HSE06 predicts that a neutral H interstitial in ScNiNO (space group Pmmm) (32-atom cell) has a net spin moment of the cell of 0.942 μB and a largest spin moment on one atom of 1.651 μB.